Calculated properties

- 4H-SiC [P63mc], interstitial Si, 4H polytype, charge +1, spin 1/2, about C1 symmetry, nucleus: Si with 4 C at 1.82 to 2.02 Å and 1 Si at 2.36 Å, with the most spin: PBEsol on HSE06 geometries (remark: this charge is never the stable one; probably depends on the cell's size; sensitive to the k-mesh; rough, as it's sensitive to the k-mesh; the isotropic part lacks core polarization) isotropic ²⁹Si hyperfine coupling a -24.7 MHz, axial ²⁹Si hyperfine coupling b (A∥ = a + 2b) -5.28 MHz